Calculated properties

GGA-PBEsol gives monoclinic MnPd3Pt2 (C2) (remark: not the ground state) an alloy formation enthalpy from the C2/m parent compounds MnPt5 and MnPd5 of -28.12 meV atom⁻¹, a polycrystalline Poisson's ratio ν (Hill average) of 0.350, a longitudinal wave speed c_L in a polycrystal of 4.610 km/s, a S-wave velocity of the polycrystalline material of 2.212 km/s and a Debye temperature from elastic constants of 303.4 K. PBEsol+SOC gives MnPd4Pt (C2/m) (remark: not the ground state; doubtful: it includes the strain energy of another functional's geometry) an alloy formation enthalpy from the C2/m parent compounds MnPt5 and MnPd5 of -20.24 meV atom⁻¹.